Computed values

Compound; Space group; System; Method; Remark; Thermoelectric power at 300 K and a carrier density of 1e+18 cm⁻³ [μV K⁻¹]; Thermoelectric power at 300 K and a carrier density of 1e+19 cm⁻³ [μV K⁻¹]; Thermoelectric power at 300 K and a carrier density of 1e+20 cm⁻³ [μV K⁻¹]; Thermoelectric power at 300 K and a carrier density of 1e+21 cm⁻³ [μV K⁻¹]
Sr2CaTeO6; P2_1/c, monoclinic; hole carriers; r2SCAN + spin-orbit coupling; The holes are so heavy that they may hop rather than move in bands, which the calculation assumes; 805; 607; 409; 212